First-principles data

crystal & system & functional & remark & d$_{min}$(Co–Co) [Å] & largest bonded Co–Co distance [Å] & Co–O bond length to the adsorbate [Å] \\
\hline
bare Co(0001) slab & surface Co atom (bonded to 9 Co, and to O of the adsorbate; 0.1 Å below the adsorbate-free surface's top heavy atom; one of 2 alike) beside intact adsorbed MoOCl4, 1.19 nm⁻² coverage & r²SCAN+rVV10 & at best metastable, as a reacted form is lower & 2.35 & 2.56 & 1.97 \\